Calculated properties

GGA-PBEsol run on Y2Sc2Sn2N (yttrium scandium tin nitride) (I4/mmm) finished: minimum optical phonon frequency ω_min at the Γ point (imaginary modes negative) = 83.76 1/cm, phonon-induced electrical resistivity parallel to the basal plane at 300 K = 67.35 μΩ-cm, phonon contribution to the c-axis resistivity at 300 K = 86.12 μΩ-cm, electron-phonon interaction constant lambda = 0.351, electron MFP at 300 K = 3.210 nm
r2SCAN+D3(BJ)-ATM run on SrBi2ZrO6 (strontium bismuth zirconium oxide) (R3) finished: minimum optical phonon frequency ω_min at the Γ point (imaginary modes negative) = 75.74 1/cm, mean high-frequency relative permittivity = 5.144, zero-frequency electronic refractive index (directional average) = 2.268, birefringence Δn (n_e − n_o) = -0.081
r2SCAN+D3(BJ) run on La3N2 (R-3m), on the lattice of Y3N2 finished: minimum optical phonon frequency ω_min at the Γ point (imaginary modes negative) = 89.52 1/cm
r²SCAN run on GeSi7 (Cm), ε_biax = -2.4% in the (001) plane finished: minimum optical phonon frequency ω_min at the Γ point (imaginary modes negative) = 92.96 1/cm
GGA-PBEsol run on PdNi4AlP (P4/mmm) finished: minimum optical phonon frequency ω_min at the Γ point (imaginary modes negative) = 136.0 1/cm, phonon-induced electrical resistivity parallel to the basal plane at 300 K = 14.84 μΩ-cm, phonon contribution to the c-axis resistivity at 300 K = 8.690 μΩ-cm, electron-phonon interaction constant lambda = 0.100, electron MFP at 300 K = 24.95 nm
GFN1-xTB (tight binding) run on Ga3AlNAs3 (Pm), (001) plane strained biaxially by +1%, remaining dimensions unchanged finished: minimum optical phonon frequency ω_min at the Γ point (imaginary modes negative) = 43.90 1/cm
PET-OMat-S (machine-learned potential) run on MgHgZn2Te4 (magnesium mercury zinc telluride) (I-4) finished: minimum optical phonon frequency ω_min at the Γ point (imaginary modes negative) = 37.77 1/cm, direction-averaged lattice contribution to the thermal conductivity at 300 K = 2.413 W/(m·K), lattice thermal conductivity perpendicular to the c axis at 300 K = 2.611 W/(m·K), c-axis lattice thermal conductivity at 300 K = 2.017 W/(m·K), average lattice thermal conductivity of the isotopically pure crystal at 300 K = 2.445 W/(m·K)
PET-OMat-S (machine-learned potential) run on Lu2Ti2O7 (C2/m), -1.5% uniaxial strain along [001] finished: minimum optical phonon frequency ω_min at the Γ point (imaginary modes negative) = 102.5 1/cm
GGA-PBEsol run on BeCu2Cl4 (beryllium copper chloride) (I-42m), external pressure of 8 GPa finished: minimum optical phonon frequency ω_min at the Γ point (imaginary modes negative) = 58.69 1/cm
r²SCAN run on In2Ga2N3Sb (Amm2) finished: minimum optical phonon frequency ω_min at the Γ point (imaginary modes negative) = 61.47 1/cm
r²SCAN run on Nb2O5 (niobium oxide) (C2/m), -0.8% axial strain in the [100] direction finished: minimum optical phonon frequency ω_min at the Γ point (imaginary modes negative) = 86.48 1/cm, mean high-frequency relative permittivity = 3.994, zero-frequency electronic refractive index (directional average) = 1.998; vs lab value: unstrained Nb2O5 (B, C2/c): refractive index 2.64 (at 632.8 nm)
MACE-MPA-0 (machine-learned potential) run on Ti2AlN (P63/mmc), -1% uniaxial strain along [1-100] finished: minimum optical phonon frequency ω_min at the Γ point (imaginary modes negative) = 102.2 1/cm